r2SCAN meta-GGA run on BaGaGe in P-6m2 (remark: doubtful: the cell and its end members may not have kept one structure) finished: energy of mixing from BaGa2 and BaGe2 in the P6/mmm structure = -85.65 meV/atom